compound; symmetry; case; theory; remark; result
hydroxylated (0001) slab of wurtzite ZnO (bridging OH: 5.6 nm⁻²); -; F atom (bonded to 2 Zn of the surface) of reacted NF3 (split into NO (with O from the slab, on O) and 3 × F (on Zn)), coverage = 0.92/nm2; HSE06 ΔSCF on r2SCAN+rVV10 geometries; "not checked against measurements; the slab has an unscreened polarization field; other products may be lower"; E_B(F 1s) − E_B(F 1s, F bonded to N in NF₃ gas) -8.42 eV
SiO₂(101) (α-cristobalite, 4.9 single silanols/nm²); -; band of the bend of OH bonded to Si and Zn (one mode per cell) at the reacting site before the step Zn-O-H* + Hf(NMe2)4 → Zn-O-Hf(NMe2)3* + HNMe2 (earlier: ZnMe2 binds at O-H and loses Me as CH4, then H2O replaces the grafted group's Me with OH, releasing CH4), 1.6 nm² surface cell; r2SCAN+rVV10; such values missed their lab check in r2SCAN+rVV10; "harmonic frequency 1010 cm^-1; ν̃_harm with H replaced by ²H 783 cm^-1"
alpha-As2Te3; C2/m; interstitial Ni; DD-RSH-CAM; -; "nearest-neighbor Ni-As distance (charge state +2) 2.57 Å; nearest-neighbor Ni-As distance (charge state +1) 2.40 Å; nearest-neighbor Ni-As distance (charge state 0) 2.47 Å"
SiO₂/Si₃N₄ stack; -; "Si atom (bonded to 1 O at 1.63 Å and 3 N at 1.72 to 1.80 Å; bonded to the added O; 3.1 Å into the amorphous Si3N4 from the interface) at interstitial O (charge +1; spin moment 1 μB; 2.9 Å into the amorphous Si3N4 from the interface) in a stack"; r2SCAN ΔSCF on HSE06 geometries; "atoms' shifts narrowly missed their lab check; one small model of the interface; the mean of any spin-split line; atoms move off their sites; the frozen core made Si's shifts 12% too large in test molecules"; Si 2p chemical shift relative to the same atom in the absence of the defect 0.85 eV
amorphous SiO2 on amorphous InGaZnO4; -; "added N atom (bonded to 1 Si at 1.70 Å, 2 Zn at 1.93 to 2.10 Å and 1 In at 2.12 Å; 0.3 Å into the amorphous InGaZnO4 from the interface) at an O vacancy with 2 N in place of 2 O beside it (charge +5; spin moment 1 μB; 1.4 Å into the amorphous InGaZnO4 from the interface) in a stack"; HSE06 ΔSCF; "atoms' shifts narrowly missed their lab check; one small model of the interface; the mean of any spin-split line; includes a wider rearrangement of the stack; an unsure alignment; atoms move off their sites; the defect has rebonded away from its first site"; N 1s BE vs. amorphous InGaZnO₄ VBM (calibrated to one measured line) 394.27 eV
Si; Fd-3m; Se on Si's site at the 30° Shockley partial, Burgers vector 1/6⟨112⟩, line along ⟨110⟩, glide plane (111), core structure: glide set, with its core atoms paired along the line, one defect per 15.4 Å of line; r²SCAN; this method missed its lab check; "defect–dislocation binding energy at midgap E_F, q = 0 at the core and q = +1 in the bulk, positive for attraction 0.76 eV; binding energy to the dislocation in charge state +1 (positive = attractive) 0.64 eV; binding energy to the dislocation in charge state 0 (positive = attractive) 0.95 eV"
rock salt ZnO with Na on 16.7% of the cation sites and In on 16.7% of the cation sites; -; stress-free, one quasi-random Zn32Na8In8O48 cell; r²SCAN; not checked against measurements; unit-cell parameter a 4.378 Å
a-Ga-Zn-O (cation ratio Ga:Zn = 1:1); -; O atom (bonded to 1 Ga and 3 Zn at 1.92 to 2.00 Å), sample 3, generated by quenching, no defect introduced; r2SCAN with semicore states; "such values missed their lab check; a learned potential made the glass"; oxygen-17 quadrupolar coupling C_Q -1.90 MHz
reaction MoO2(acac)2* → MoO2(CH3C(O)CHC(CH2)O)(acac)* + H* on Mo(321) precovered with 5.4 Si per nm²; -; 1.67 nm² cell, acac: acetylacetonate; harmonic transition-state theory on optB88-vdW//rev-vdW-DF2; "the same calculation in rev-vdW-DF2 missed its lab check on clean surfaces' barriers; may be too fast, as any rise to the separated fragments isn't counted"; "log₁₀ of the forward rate constant k_f (s⁻¹) at 200 °C 6.7; log₁₀ of the forward rate constant k_f (s⁻¹) at 300 °C 7.6; log₁₀ of the forward rate constant k_f (s⁻¹) at 400 °C 8.3; log10 of the reactive sticking coefficient at 300 °C 0.0"
monoclinic ZrO2; P21/c; C on O's site next to Si on Zr's site, charge -1, spin 1/2, on the O site with 4 Zr at a mean 2.21 Å, about C1 symmetry, nucleus: O with 3 Zr at 2.03 to 2.13 Å, 2.71 Å from the atom with the most spin; r2SCAN on HSE06 geometries; "this charge is never the stable one; in a test radical the isotropic part was over 25% off the all-electron value"; "isotropic hyperfine parameter a for ¹⁷O -8.24 MHz; anisotropic ¹⁷O hyperfine coupling constant b (A∥ = a + 2b) -2.63 MHz"
aqueous Al–Sb oxidation reaction between Br₂ and the AlCl₂(H₂O)–SbH₂ molecular cluster model of AlSb; -; oxidation by a one-step mechanism, 1 mol dm⁻³ etchant, 3 explicit water molecules added; ωB97M-V/SMD//B3LYP-D4; "this method missed its lab check; rough, as its top isn't a saddle; the metal has fewer neighbors than in many solids, so may react far more easily than its film; the metal may hold too few waters; ωB97M-V's barriers on metals are below measured ones"; "gas-phase electronic energy component of the Gibbs free energy of activation at 25 °C -72.0 kJ mol⁻¹; continuum solvation correction ΔΔG_solv to the free-energy barrier at 25 °C 11.4 kJ mol⁻¹; zero-point energy contribution to the Gibbs free energy of activation at 25 °C 8.1 kJ mol⁻¹; ΔH‡_thermal (25 °C, excl. ZPE) -2.4 kJ mol⁻¹; entropic contribution (−TΔS‡) to the Gibbs free energy of activation at 25 °C 62.7 kJ mol⁻¹"
a-In-Zn-O (cation ratio In:Zn = 1:1); -; "In atom (neighbours O at 2.07, 2.07, 2.22 and 2.33 Å; H at 1.89 Å; nearest metal Zn at 3.08 Å; 1.89 Å from the defect) at an O vacancy holding two H (charge 0; as two H on metals; the missing O was bonded to 2 In and 2 Zn; nearest metals Zn at 2.0 Å, In at 2.1 Å, Zn at 2.5 Å, In at 2.7 Å and In at 3.4 Å)"; r2SCAN ΔSCF; "not checked against measurements; a learned potential made the glass; the structure isn't a minimum in HSE06"; indium 3d core-level binding energy minus its mean value in the film without defects 0.06 eV
rock-salt magnesium monoxide; -; titanium–lithium defect pair (Ti_Mg–Li_Mg), charge +1, atom: Ti with 6 O at 1.93 to 2.06 Å, part of the defect; r2SCAN ΔSCF; such values missed their lab check, which had only other elements; "Ti 2p XPS chemical shift vs. Ti on the Mg site (q = +2) -0.48 eV; Ti 2p initial-state CLS vs. Ti_Mg (q = +2) -0.52 eV; final-state contribution to the Ti 2p core-level shift relative to Ti on the Mg site in charge state +2 0.04 eV"
HfO₂(-111) (monoclinic, hydroxylated, 2.3 terminal OH + 2.3 bridging OH + 2.3 H₂O per nm²); -; Cl atom (bonded to Mo) of intact adsorbed MoO2Cl2, coverage = 0.76/nm2; r2SCAN+rVV10; a bond of the surface opens; "d(Cl–Mo) 2.30 Å; z coordinate relative to the highest non-hydrogen atom of the slab without adsorbate 2.7 Å"
CHOH* → COH* + H* on Al/Cu-terminated η2-CuAl(001) (axes b < c < a); -; -; harmonic transition-state theory on optB88-vdW//rev-vdW-DF2; the same calculation in rev-vdW-DF2 missed its lab check on barriers; "log₁₀ of the forward rate constant k_f (s⁻¹) at 200 °C -1.8; log₁₀ of the forward rate constant k_f (s⁻¹) at 300 °C 0.9; log₁₀ of the forward rate constant k_f (s⁻¹) at 400 °C 2.8; log10 of the reverse rate coefficient in s⁻¹ per surface site at 300 °C, for unit coverages of the reacting species 7.7"
wurtzite gallium mononitride; -; manganese–germanium defect pair (Mn_Ga–Ge_Ga), net spin moment: 3 μB for charge +2, 4 μB for charge +1; HISS; "the pair isn't bound at some charges; such values missed their lab check"; "vertical PL energy, conduction band electron captured by the defect at q = +2 2.87 eV; Franck-Condon photoionization energy for hole release from charge +2 1.19 eV"
NaCl-type ZnO with Sc on 8.33% of cation sites, compensated by 4.17% cation-site vacancies; -; 0 GPa, Zn₄₂Sc₄O₄₈ quasirandom supercell, single configuration; r2SCAN+rVV10; this method missed its lab check; E − E_wz 56.7 meV per formula unit
bilayer of GaSe-type Ga2SSe (S-Ga-Ga-Se from the bottom) on ZrS2 midway between AbC AbbA and AbC BccB stacking; -; site letters run upward, cations lowercase and anions uppercase, layers constrained to equal in-plane lattice constants; HSE06-D3(BJ) on r2SCAN+rVV10 geometries; "not checked against measurements; sensitive to the layer spacing, which this method didn't relax"; energy relative to AbC AbbA stacking 30.45 meV per unit cell
cubic yttrium sesquioxide; Ia-3, #206; zinc substitutional on yttrium (Zn_Y), Y site, CN = 6 (O), d_avg = 2.28 Å, M = 3 μB (q = +2), 2 μB (q = +1), metastable at q = +1; DD-r2SCAN; "the same atoms are lower as another defect; the spin is unsure"; "ΔQ (+2/+1) 4.19 amu^½ Å; maximum atomic displacement between charge states +2 and +1 0.36 Å"
anatase TiO₂:Er,F (1 Er replacing Ti, 1 F replacing O, 16-formula-unit cell); -; lowest-energy configuration found, zero stress, space group Pmm2, ideal anatase axes a ≤ b; LDA; "the same calculation in r2SCAN+rVV10 missed its lab check; functionals disagree on whether it's polar; the cell is polar, so this may be a frozen ferroelectric's response"; "wavenumber of the soft transverse optical phonon polarised along a 34 cm^-1; soft-mode wavenumber along b 22 cm^-1; soft-mode wavenumber along c 317 cm^-1; fractional soft-mode contribution to ε_ion along a 0.11; fraction of the b-axis ionic permittivity due to the soft mode 0.78; soft-mode share of the c-axis lattice permittivity 0.26"
a-In-Zn-O (cation ratio In:Zn = 1:2); -; "In atom (with a share of the trapped electrons; neighbours O at 2.19, 2.20, 2.21, 2.26 and 2.28 Å; nearest metal Zn at 2.82 Å; 6.67 Å from the defect) at interstitial H (charge -1; as a hydroxyl; nearest metals Zn at 2.7 Å, In at 2.7 Å, Zn at 2.8 Å, Zn at 3.1 Å and Zn at 3.1 Å)"; LAK on r2SCAN geometries; "such values missed their lab check, which had only other elements; a learned potential made the glass; it may ionize in a larger cell; metals trap two of the electrons, and in HSE06 such forms are almost never as stable as charge +1; includes a lasting rearrangement of the glass"; "¹¹⁵In nuclear quadrupole coupling constant (C_Q) -137 MHz; electric field gradient asymmetry parameter 0.52"
Ca-alloyed rock-salt BaO containing 2 Ca in place of Ba per 16 formula units; -; one quasi-random cell, stress-free, space group Fmm2, pseudocubic axes a ≤ b ≤ c, single domain at 0 K and fixed strain; PBEsol; "the same calculation in r2SCAN+rVV10 missed its lab check; a very soft mode makes the permittivity uncertain along one axis; functionals disagree on whether it's polar; the cell is polar, so this may be a frozen ferroelectric's response"; "mean static dielectric constant ε_0 232; static k-value in the a direction 328; b-axis static k value 328; c-axis static κ 39.6"
CH₂ on F/Ru(0001) at an F precoverage of 11.8 atoms/nm²; -; supercell area of 1.02 nm²; rev-vdW-DF2; -; "q_Bader(ads) -0.22 e; work function change upon adsorption, ΔΦ 0.02 eV; highest harmonic wavenumber of the adsorbate 2938 cm^-1"
zinc-blende gallium monoarsenide; F-43m, #216; silicon–sulfur defect pair (Si_Ga–S_As), in the q = 0 charge state; r²SCAN; -; "mean QTAIM charge q(Ga) of 3 atoms 2.9 Å from the centre of the defect 0.78 e; mean QTAIM charge q(As) of 3 atoms 3.4 Å from the centre of the defect -0.74 e; mean QTAIM charge q(As) of 2 atoms 4.0 Å from the centre of the defect -0.66 e; mean QTAIM charge q(Ga) of 5 atoms 4.3 Å from the centre of the defect 0.67 e; mean QTAIM charge q(As) of 3 atoms 4.8 Å from the centre of the defect -0.65 e; mean QTAIM charge q(Ga) of 3 atoms 5.5 Å from the centre of the defect 0.66 e"
Al₃YN₄; Cm, #8; vanadium substitutional on yttrium, atomically ordered alloy; r2SCAN with HSE06 band edges; this method missed its lab check; "maximum stable charge state, q_max 2 e; lowest stable charge state 0.00 e"
amorphous GeSe; -; reaction Ge-Se + H2O → Ge-OH + H-Se of one molecule with one Ge-Se bond, at one 2.37 Å bond picked as typical, with the attacked Ge bonded to 2 Se and 2 Ge, and the leaving Se to 2 Ge at an angle of 107° to the bond, at the transition state; r2SCAN+rVV10; "a learned potential made the glass; the highest of 2 saddles"; "attacked-Ge Bader charge 0.75 e; Bader charge on the leaving Se atom -0.76 e; QTAIM charge of the molecule's O atom -1.28 e; atoms-in-molecules (AIM) net charge of the transferred hydrogen 0.57 e"
gaseous GaMe2(NCO); -; name: (isocyanato)dimethylgallium; binary-encounter-Bethe (BEB) theory on Hartree-Fock orbitals with an ωB97M-V threshold; this method missed its lab check; σ_max (total electron-impact ionization) 12.5 Å²
bromellite (beryllium monoxide); -; tantalum substitutional on beryllium (Ta_Be); r2SCAN with HSE06 band edges; "spin-orbit coupling matters here, and is left out; less sure for a partly filled d or f shell; a charge may not be stable; an unsure finite-size correction; the host's gap may be too narrow"; (4-/3-) level's depth below the conduction band minimum 0.17 eV
3C-carborundum; F-43m, #216; boron–aluminum defect pair (B_C–Al_Si), charge-state-specific ground-state geometry; DD-r2SCAN; not checked against measurements; "lowest principal value of the force dipole tensor at defect charge q = 0 (positive when it dilates the crystal) 2.5 eV; middle principal value of the elastic dipole tensor P_ij at q = 0 (positive = expands the crystal) 17.2 eV; largest eigenvalue of the defect force-dipole tensor at charge 0 (positive when the defect expands the lattice) 17.2 eV"
BiSbTe₃; P2/m, #10; rhenium substitutional on bismuth (Re_Bi), ordered structure, atoms exchanged with the bulk elements; HSE06; "an unsure finite-size correction; a hybrid suits this metal reservoir poorly; not checked against measurements"; "energy of defect formation with the Fermi level at the gap centre 1.76 eV; ground-state defect charge for E_F − E_V = E_g/2 1 e; formation energy in the +1 charge state with the Fermi level at the valence band maximum 1.44 eV; formation energy in the 0 charge state with the Fermi level at the valence band maximum 1.89 eV"
homogeneous gas-phase protolytic reaction between RhCl₃F₃ and HCl producing RhCl₄F₂ and HF; -; -; transition-state theory with Eckart tunneling on ωB97M-V//ωB97X-D3(BJ); "this method missed its lab check on rates; a ground state's spin is unsure; a species has a lower, rearranged form; overstated, as the saddle lies below the reactants"; "log₁₀[k_∞(100 °C)/(cm³ molec⁻¹ s⁻¹)] -9.5; log₁₀[k_∞(200 °C)/(cm³ molec⁻¹ s⁻¹)] -9.9; log₁₀[k_∞(300 °C)/(cm³ molec⁻¹ s⁻¹)] -10.3; log₁₀[k_∞(400 °C)/(cm³ molec⁻¹ s⁻¹)] -10.6"
NiF2(110); -; reaction Ni(TMEDA)* + 2 F* → Ni vacancy + NiF2(TMEDA)(g) (TMEDA = tetramethylethylenediamine) at a top Ni atom (originally bonded to 5 F), 1.20 nm² cell; HSE06-D3(BJ)//r2SCAN+rVV10; "not checked against measurements; another spin state is close in energy"; E_des of the etch product 5.68 eV